Calculated properties

CH3CH(CH3)OH* → CH3CH(CH2)OH* + H* on Mo(110) already carrying 10.7 × 10¹⁴ CO/cm², cell cross-section 1.12 nm^2 by r2SCAN+rVV10//rev-vdW-DF2 (remark: the same calculation in rev-vdW-DF2 missed its lab check on clean surfaces' barriers) → ETS − EIS, with the adsorbed reactant as initial state 0.77 eV, saddle-point energy with respect to the gaseous reactant 0.50 eV
clean β-Si3N4(0001) surface, N atom (bonded to 3 Si) of intact adsorbed trisilylamine, adsorbate coverage of 0.67 per nm² by r2SCAN ΔSCF on r2SCAN+rVV10 geometries (remark: not checked against measurements; the surface is metastable, as it has a lower form; at best metastable, as a reacted form is lower) → N 1s XPS peak shift in binding energy, referenced to N with 3 bonded Si neighbours in SiH3(NSi2H6) vapour 0.58 eV, N 1s initial-state shift vs. N bound to 3 Si in SiH3(NSi2H6)(g) 2.08 eV, final-state component ΔE_final of the N 1s shift from N bonded to 3 Si in SiH3(NSi2H6) gas -1.50 eV